Simulation summary

When a (100)-oriented surface of Rb2PuCl5 (rubidium plutonium chloride) (No. 62) (top layer Cl, then Cl and 2 Rb, from the bulk band edges) is calculated with r2SCAN+rVV10, the electron affinity is 3.61 eV.
We ran HSE on a magnesium orthovanadate(010) slab (No. 64) (top layer a half-occupied layer of MgO2, then VO2, from the bulk band edges) and found that its electron affinity is 4.60 eV.
We ran HSE on a (010)-oriented surface of ScInTe3 (scandium indium telluride) (No. 36) (top layer Te, then Te and In, from the bulk band edges) and found that its electron affinity is 4.37 eV.
When a CuMg(SeO4)2(10-2) slab (No. 14) (top layer O, then a half-occupied layer of Cu and O, from the bulk band edges) is calculated with r²SCAN, the electron affinity is 6.31 eV.